With PBE+D3(BJ), we obtain for LaLiOS (space group P4/nmm) a formation energy of -2.62 eV per atom. Calculations on ZnIn<sub>2</sub>GeO<sub>6</sub> (space group P-6m2) with DFT (PBE) (remark: doubtful: it includes the strain energy of another functional's geometry) yield a formation energy of -1.39 eV per atom. Calculations on CrMoB<sub>2</sub> (space group I-4m2) with MACE-MPA-0 (machine-learned potential) yield a formation energy of -0.48 eV per atom. Calculations on AgGaSSe (space group C2) (C2 order) with PET-OMAD-S (machine-learned potential) yield a formation energy of -0.46 eV per atom. With PW91, we obtain for HfZrTaNb<sub>2</sub>N<sub>5</sub> (space group Imm2) (remark: doubtful: it includes the strain energy of another functional's geometry) a formation energy of -1.32 eV per atom. Calculations on CdSSe<sub>4</sub> (space group Pmn2<sub>1</sub>) with DFT (PBE) yield a formation energy of -0.02 eV per atom. Calculations on HfV3Si4 (space group Pm) with DFT (PBEsol) yield a formation energy of -0.52 eV per atom. Calculations on RuNiCu<sub>3</sub> (space group I4mm) with DFT (PBE) yield a formation energy of 0.16 eV per atom. Calculations on AuMnSb (space group I-4m2) with AM05 (remark: doubtful: it includes the strain energy of another functional's geometry) yield a formation energy of 0.24 eV per atom. Calculations on TaVC (space group P3m1) with DFT (PBE) yield a formation energy of -0.52 eV per atom. With r2SCAN+rVV10, we obtain for Ge<sub>2</sub>VSbTe<sub>5</sub> (space group P3m1) (remark: doubtful: it includes the strain energy of another functional's geometry) a formation energy of -0.16 eV per atom. With DFT (r2SCAN), we obtain for LiBaTiH<sub>6</sub> (space group F-43m) (remark: doubtful: it includes the strain energy of another functional's geometry) a formation energy of -0.28 eV per atom. Calculations on La<sub>3</sub>Y<sub>3</sub>TaNbS<sub>14</sub> (space group P1) with revTPSS (remark: doubtful: it includes the strain energy of another functional's geometry) yield a formation energy of -1.75 eV per atom. Calculations on Sn2SiC (space group Cm) with DFT (PBE) yield a formation energy of 0.40 eV per atom. With DFT (PBEsol), we obtain for SiTeO4 (space group Cmmm) a formation energy of -1.57 eV per atom. With PW91, we obtain for InGa<sub>2</sub>AlO<sub>6</sub> (space group R3) (remark: doubtful: it includes the strain energy of another functional's geometry) a formation energy of -2.04 eV per atom.